Crystal, Space group, Case, Method, Frequency below which heat is carried in 100 nm grains (50%) [cm-1], Frequency below which heat is carried in 100 nm grains (90%) [cm-1]
CaRuO3, Cmcm, at 600 K, r²SCAN, 141, 447
monoclinic CaSn2F6, "C2/c, no. 15", at a temperature of 300 K, r²SCAN, 41, 179
tetragonal Sc2IrO6, "P42/mnm, no. 136", at a temperature of 300 K, r²SCAN, 93, 219
β-PtO2, "Pnnm, no. 58", at a temperature of 600 K, r²SCAN, 149, 241
monoclinic Zn2VO4, "C2/m, no. 12", at a temperature of 300 K, r2SCAN+U, 105, 345
BaAsF, Cmcm, at 300 K, r2SCAN+rVV10, 62, 169
tetragonal Cu3PS4, "I-42m, no. 121", at a temperature of 300 K, r²SCAN, 51, 90
BaCu2V2O8, I-42d, at 600 K, r²SCAN, 43, 271
zircon-type PrVO4, -, at a temperature of 600 K, r²SCAN, 70, 257
Sr3Cu2O5, Immm, at 600 K, r²SCAN, 98, 280
Mg2ZnN2, C2/m, at 600 K, r²SCAN, 86, 407
tetragonal Na3CoO2, "P42/mnm, no. 136", at a temperature of 300 K, r²SCAN, 59, 224
rhombohedral LiTaTeO6, "R3, no. 146", at a temperature of 300 K, r²SCAN, 101, 207
orthorhombic LaAuOSe, "Cmme, no. 67", at a temperature of 300 K, r²SCAN, 78, 341
orthorhombic ZnScCrO4, "Imma, no. 74", at a temperature of 600 K, r2SCAN+U, 96, 247
hexagonal AuIrS2, "P63/mmc, no. 194", at a temperature of 300 K, r²SCAN, 89, 158
rhombohedral Sr3EuRhO6, "R-3c, no. 167", at a temperature of 300 K, r²SCAN, 78, 194
monoclinic NbOBr2, "C2, no. 5", at a temperature of 300 K, r2SCAN+rVV10, 80, 608
rhombohedral BiMg2FeO6, "R3, no. 146", at a temperature of 300 K, r2SCAN+U, 81, 201
rhombohedral Co10Ge3O16, "R-3m, no. 166", at a temperature of 600 K, r2SCAN+U, 89, 190
SrTi4(PO4)6, R-3, at 300 K, r²SCAN, 128, 398
Ba6TeS4, Cmcm, at 300 K, r2SCAN+rVV10, 49, 78
SrMg2V2O8, I41cd, at 300 K, r²SCAN, 63, 319
Ba2ErSbO6, Fm-3m, at 600 K, r²SCAN, 103, 238